Computed values

Neutral Hᵢ in Li₆ZnO₄ (P4₂/nmc, no. 137) (44-atom cell, from the pure elements) was studied in DFT (LDA) (remark: doubtful: it includes the strain energy of another functional's geometry), where its formation energy equals 1.9 eV. Within DFT-r2SCAN, neutral V(Ge) (site 3 of 5) in Ge₅SiN₈ (Pm, no. 6) (28-atom cell, from the pure elements) (remark: doubtful: it includes the strain energy of another functional's geometry) is found to have a formation energy of 9.3 eV. Within DFT-r2SCAN, In₄AlP₃As₂ (R3m, no. 160) is found to have a calculated energy gap of 0.7 eV. Within PET-OMat-S (machine-learned potential), Sb(S) (3-fold site) in Mo₄AlS₈ (I4̄m2, no. 119) (1 in 16) is found to have a substitution energy E_sub of 2.5 eV. Within DFT-PBEsol, In6P3SbAs2 (P31m) (remark: doubtful: the k-mesh, or the interpolation on it, may be too coarse) is found to have a ΘD (elastic) of 234.6 K. Within DFT-PBEsol, the (111) surface plane of vacancy-ordered double perovskite cesium hexaiodostannate(IV) (20.0 Å film) is found to have a γ_surf of 0.1 J m⁻². Within DFT-PBEsol, C40 niobium disilicide is found to have a DOS near EF (about ±0.4 eV) of 0.328 states/eV per atom. The (111) surface plane of L12 Pd₃Au (4.5 Å film) was studied in PET-OMat-S (machine-learned potential), where its γ_surf equals 1.2 J m⁻². Within SevenNet-l3i5 (machine-learned potential), Co(Cu) in PtCuAl₄ (P4/mmm, no. 123) (1 in 4) is found to have a substitution energy E_sub of -0.7 eV. Within DFT-PBE, CuAl6 (C2/m) is found to have a minimum distance between any two atoms of 2.754 angstrom. Within DFT-PBEsol, the (001) surface plane of HT-clinoenstatite magnesium metasilicate (9.8 Å film) is found to have a mean nearest-neighbour (NN) spacing of 1.687 angstrom, a slab thickness d between the centres of the outermost atoms of 8.359 angstrom and a minimum distance between any two atoms of 1.558 angstrom. ReW3S4Se4 (R3m) was studied in DFT (LDA) (remark: doubtful), where its DOS near EF (about ±0.4 eV) equals 0.289 states/eV per atom. Hf₈C₅ (R3̄m, no. 166) was studied in DFT (LDA), where its DOS near EF (about ±0.4 eV) equals 0.412 states/eV per atom. Within DFT-r2SCAN, B(C) (site 2 of 6) in Hf₂Ta₃NbC₆ (Pm, no. 6) (1 in 12) is found to have a substitution energy E_sub of 0.6 eV. C(N) (next to 3 Al and 1 Sc) in ScGaAl₂N₄ (Pm, no. 6) (under +3% of biaxial strain in the (010) plane ({11-20} on the underlying hexagonal axes), 1 in 16) was studied in vdW-DF-cx, where its calculated width of the largest electronic gap close to EF equals 2.096 eV and its calculated gap between the highest occupied and lowest unoccupied levels equals 0.543 eV. Within PET-OMAD-S+D3(BJ) (machine-learned potential), a two-dimensional structure of WMoS₂Se₂ (Pm, no. 6) (1 layer) is found to have a cleaving energy of 0.9 J m⁻².